DFT results

Task: estimate the transition-state theory on ωB97M-V//r²SCAN+rVV10 result for the reaction [CHO2]* + Ru(EtCp)2 → EtCp* + [CHO2]Ru(EtCp) (Ru(EtCp)2 = bis(ethylcyclopentadienyl)ruthenium) at a full inhibitor layer of HCOOH (bound by HCOOH + OH* → CHO2* + H2O; 1.4 per nm²) on amorphous SiO₂ with a methylated surface, used as a model of SiOCH, having 2.8 Si-CH₃ and 1.4 OH per square nanometer (A = 1.45 nm², P = 10 Pa) (remark: not checked against measurements; one patch of a glass that a learned potential made; the slab may have a lower form; with estimated vibrations).
Answer: Arrhenius-form activation energy for release of the gaseous product from the surface at 250 °C 0.84 eV and log10 k in s⁻¹ for the product desorption step at 250 °C 8.8

Task: estimate the transition-state theory on ωB97M-V//r²SCAN+rVV10 result for the reaction [C2H2N3]* + HfCl4 → Cl* + [C2H2N3]HfCl3 at a full inhibitor layer of 1,2,4-triazole (bound by triazole + NH2* → C2H2N3* + NH3; 3.4 per nm²), less one molecule per cell, on a-Si₃N₄ surface bearing 4.3 NH₂ groups and 4.3 NH groups per nm² (A = 1.16 nm², P = 10 Pa) (remark: not checked against measurements; its edge-sharing tetrahedra may be unusually reactive; one patch of a glass that a learned potential made; the slab has a lower form; with estimated vibrations).
Answer: Arrhenius-form activation energy for release of the gaseous product from the surface at 250 °C 0.91 eV and log10 k in s⁻¹ for the product desorption step at 250 °C 9.3

Task: estimate the transition-state theory on r²SCAN+rVV10 result for the reaction O-H* + SiMe2(NMe2)2 → O-SiMe2(NMe2)* + HNMe2 (with further changes of bonds; SiMe2(NMe2)2 = bis(dimethylamino)dimethylsilane) on OH-terminated a-WO₃ (4.1 OH/nm²) as a model for tungsten native oxide (A = 1.46 nm², P = 10 Pa) (remark: not checked against measurements; one patch of a glass that a learned potential made; other bonds change too).
Answer: Arrhenius-form activation energy for release of the gaseous product from the surface at 250 °C 0.39 eV, log10(ν_des / s⁻¹) of the gaseous product at 250 °C 16.2 and log10 k in s⁻¹ for the product desorption step at 250 °C 12.4

Task: estimate the transition-state theory on ωB97M-V//r²SCAN+rVV10 result for the reaction [C2H5S2]* + MoO2Cl2 → Cl* + [C2H5S2]MoO2Cl at a full inhibitor layer of 1,2-ethanedithiol (bound by ethanedithiol + OH* → C2H5S2* + H2O; 2.7 per nm²) on a-Al₂O₃ with an OH site density of 7.2 sites/nm² (A = 1.11 nm², P = 10 Pa) (remark: not checked against measurements; in the adsorbed product the ligand only bridges to the surface; one patch of a glass that a learned potential made; the separated products may be too high; the slab has a lower form; with estimated vibrations).
Answer: Arrhenius-form activation energy for release of the gaseous product from the surface at 400 °C 1.22 eV and log10 k in s⁻¹ for the product desorption step at 400 °C 10.9

Q: What does transition-state theory on ωB97M-V//r²SCAN+rVV10 give for the reaction C3H9OSi* + H2O → C3H10OSi + OH* at a full inhibitor layer of (dimethylamino)trimethylsilane (bound by SiMe3(NMe2) + H* → SiC3H9* + C2H7N; 2.7 per nm²) on amorphous MoO3 with 4.1 OH per nm² (a model of molybdenum's native oxide) (1.46 nm² cell, gas at 10 Pa) (remark: r2SCAN+rVV10 missed its lab check on layers' densities and losses; one patch of a glass that a learned potential made)?
A: The Arrhenius-form activation energy for release of the gaseous product from the surface at 250 °C is 0.69 eV and the log10 k in s⁻¹ for the product desorption step at 250 °C is 12.1.

Q: What does transition-state theory on r²SCAN+rVV10 give for the reaction CoCp(CO)2 → Co(C5H5)(CO)* + CO (CoCp(CO)2 = dicarbonyl(cyclopentadienyl)cobalt) on Cu₂O(100) with 5.6 bridging OH per 100 Å² (model for the native oxide on copper) (A = 1.43 nm², P = 10 Pa) (remark: not checked against measurements; a structure isn't fully relaxed)?
A: The Arrhenius-form activation energy for release of the gaseous product from the surface at 250 °C is 0.65 eV, the log10(ν_des / s⁻¹) of the gaseous product at 250 °C is 15.4 and the log10 k in s⁻¹ for the product desorption step at 250 °C is 9.2.

Q: What does transition-state theory on optB88-vdW//r²SCAN+rVV10 give for the reaction N-H* + HfCp2Me2 → N-Hf(C5H5)2Me* + CH4 (HfCp2Me2 = bis(cyclopentadienyl)dimethylhafnium) on AlN(0001) surface terminated by NH₂ on three quarters of the top Al and by NH₃ on the remaining quarter (A = 1.00 nm², P = 10 Pa) (remark: not checked against measurements; the polar slab has an unscreened field; with estimated vibrations)?
A: The Arrhenius-form activation energy for release of the gaseous product from the surface at 250 °C is 0.28 eV and the log10 k in s⁻¹ for the product desorption step at 250 °C is 11.5.

Task: estimate the transition-state theory on ωB97M-V//r²SCAN+rVV10 result for the reaction C6H6N* + H* → aniline at a full inhibitor layer of aniline (bound by aniline + OH* → C6H6N* + H2O; 4.2 per nm²) on a-HfO₂ with an OH site density of 6.7 sites/nm² (1.19 nm² surface unit cell) (remark: r2SCAN+rVV10 missed its lab check on layers' densities and losses; one patch of a glass that a learned potential made; other bonds change too; with estimated vibrations).
Answer: Arrhenius-form activation energy for release of the gaseous product from the surface at 250 °C 1.48 eV and log10 k in s⁻¹ for the product desorption step at 250 °C 3.7

Task: estimate the transition-state theory on rev-vdW-DF2//r²SCAN+rVV10 result for the reaction OH* + Hacac → acac* + H2O (Hacac = acetylacetone (enol)) on a-TiO₂ with an OH site density of 4.1 sites/nm² (A = 1.46 nm², P = 10 Pa) (remark: not checked against measurements; one patch of a glass that a learned potential made; with estimated vibrations).
Answer: Arrhenius-form activation energy for release of the gaseous product from the surface at 250 °C 0.97 eV and log10 k in s⁻¹ for the product desorption step at 250 °C 6.9

Q: What does transition-state theory on optB88-vdW//r²SCAN+rVV10 give for the reaction [C6H5S]* + HfCp(NMe2)3 → NMe2* + [C6H5S]Hf(C5H5)(NMe2)2 (HfCp(NMe2)3 = (cyclopentadienyl)tris(dimethylamido)hafnium) at a full inhibitor layer of benzenethiol (bound by PhSH → C6H5S* + ½ H2; 5.4 per nm²), less one molecule per cell, on pristine Cu(111) (A = 1.48 nm², P = 10 Pa) (remark: not checked against measurements; a surface atom is drawn up, over an unknown barrier; the separated products may be too high; with estimated vibrations)?
A: The Arrhenius-form activation energy for release of the gaseous product from the surface at 250 °C is 1.57 eV and the log10 k in s⁻¹ for the product desorption step at 250 °C is 3.0.

Q: What does transition-state theory on ωB97M-V//r²SCAN+rVV10 give for the reaction OH* + aniline → NHPh* + H2O on GaN(0001) surface terminated by OH on three quarters of the top Ga and by H₂O on the remaining quarter (A = 1.05 nm², P = 10 Pa) (remark: not checked against measurements; other bonds change too; the polar slab has an unscreened field; the slab has a lower form)?
A: The Arrhenius-form activation energy for release of the gaseous product from the surface at 250 °C is 0.60 eV and the log10 k in s⁻¹ for the product desorption step at 250 °C is 10.8.

Q: What does transition-state theory on rev-vdW-DF2//r²SCAN+rVV10 give for the reaction C4H10O3P* + H2O → BuPO3H2 + OH* at a full inhibitor layer of butylphosphonic acid (bound by BuPO3H2 + OH* → PC4H10O3* + H2O; 4.5 per nm²) on hydroxylated monoclinic ZrO2(-111), with 4.5 bridging OH per nm² (1.33 nm² cell, gas at 10 Pa) (remark: r2SCAN+rVV10 missed its lab check on layers' densities and losses; other bonds change too; the reference surface relaxed to a lower form)?
A: The Arrhenius-form activation energy for release of the gaseous product from the surface at 250 °C is 1.26 eV and the log10 k in s⁻¹ for the product desorption step at 250 °C is 8.7.

Q: What does transition-state theory on r²SCAN+rVV10 give for the reaction [C4H7O]* + Ru(tmm)(CO)3 → [C4H7O]Ru(tmm)(CO)2* + CO (Ru(tmm)(CO)3 = tricarbonyl(trimethylenemethane)ruthenium) at a full inhibitor layer of butanal (bound by butanal → C4H7O* + ½ H2; 3.8 per nm²), less one molecule per cell, on pristine Ru(0001) (A = 1.57 nm², P = 10 Pa) (remark: not checked against measurements; the separated products may be too high; with estimated vibrations)?
A: The Arrhenius-form activation energy for release of the gaseous product from the surface at 250 °C is 1.09 eV, the log10(ν_des / s⁻¹) of the gaseous product at 250 °C is 14.6 and the log10 k in s⁻¹ for the product desorption step at 250 °C is 4.1.

Q: What does transition-state theory on optB88-vdW//r²SCAN+rVV10 give for the reaction O-H* + MoCl5 → O-MoCl4* + HCl at a full inhibitor layer of trimethoxy(propyl)silane (bound by Si(nPr)(OMe)3 + H* → SiC5H13O2* + CH4O; 1.8 per nm²) on O-terminated TiN(111) with 1 ML O on the sites of the next N layer and H on 1/3 of the O atoms (A = 1.62 nm², P = 10 Pa) (remark: not checked against measurements; each molecule is taken to wait as the bound ion; with estimated vibrations)?
A: The Arrhenius-form activation energy for release of the gaseous product from the surface at 400 °C is 0.30 eV and the log10 k in s⁻¹ for the product desorption step at 400 °C is 12.4.

Q: What does transition-state theory on rev-vdW-DF2//r²SCAN+rVV10 give for the reaction O-H* + MoOCl4 → O-MoOCl3* + HCl on amorphous Si₂N₂O surface model with NH₂, OH and NH groups at respective areal densities of 1.7, 3.4 and 3.4 nm⁻² (A = 1.18 nm², P = 10 Pa) (remark: not checked against measurements; its edge-sharing tetrahedra may be unusually reactive; one patch of a glass that a learned potential made; the adsorbed by-product has given its proton to another atom; the slab has a lower form)?
A: The Arrhenius-form activation energy for release of the gaseous product from the surface at 250 °C is 0.44 eV and the log10 k in s⁻¹ for the product desorption step at 250 °C is 12.4.

Task: estimate the transition-state theory on r²SCAN+rVV10 result for the reaction C2H5O* + H2O → EtOH + OH* at a full inhibitor layer of ethanol (bound by EtOH → C2H5O* + ½ H2; 5.9 per nm²) on pristine Mo(110) (A = 1.54 nm², P = 10 Pa) (remark: this method missed its lab check on layers' densities and losses; the reference surface relaxed to a lower form).
Answer: Arrhenius-form activation energy for release of the gaseous product from the surface at 250 °C 0.86 eV, log10(ν_des / s⁻¹) of the gaseous product at 250 °C 17.8 and log10 k in s⁻¹ for the product desorption step at 250 °C 9.5

Task: estimate the transition-state theory on optB88-vdW//r²SCAN+rVV10 result for the reaction [C4H4S]* + Mo(CO)6 → [C4H4S]Mo(CO)5* + CO at a full inhibitor layer of thiophene (bound by thiophene → C4H4S*; 2.7 per nm²) on pristine W(110) (A = 1.48 nm², P = 10 Pa) (remark: not checked against measurements; other bonds change too; with estimated vibrations).
Answer: Arrhenius-form activation energy for release of the gaseous product from the surface at 250 °C 2.55 eV and log10 k in s⁻¹ for the product desorption step at 250 °C -6.6

Task: estimate the transition-state theory on r²SCAN+rVV10 result for the reaction C3H9OSi* + H* → C3H10OSi at a full inhibitor layer of (dimethylamino)trimethylsilane (bound by SiMe3(NMe2) + H* → SiC3H9* + C2H7N; 3.4 per nm²) on a-InGaZnO₄ with an OH site density of 6.9 sites/nm² (1.16 nm² surface unit cell) (remark: this method missed its lab check on layers' densities and losses; one patch of a glass that a learned potential made; the slab has a lower form).
Answer: Arrhenius-form activation energy for release of the gaseous product from the surface at 250 °C 1.38 eV, log10(ν_des / s⁻¹) of the gaseous product at 250 °C 18.0 and log10 k in s⁻¹ for the product desorption step at 250 °C 4.7